At the rev-vdW-DF2 level, the Langmuir–Hinshelwood step Ta(CH<sub>3</sub>CH(CH<sub>2</sub>)CH<sub>3</sub>)Br<sub>4</sub>(ad) + H(ad) → TaBr<sub>4</sub>(ad) + CH<sub>3</sub>CH(CH<sub>3</sub>)CH<sub>3</sub>(ad) on Al<sub>3</sub>Ta(110) with Al termination shows a TS Ta···C distance (bond cleavage) of 2.52 angstrom, a forming C-H bond distance at the TS of 1.47 angstrom, a ν‡ (magnitude of the imaginary frequency, fixed slab) of 619 1/cm, a net atomic Bader charges summed over the adsorbate in the transition state of -1.67 e and a ZPVE correction to the forward barrier height of -0.01 eV.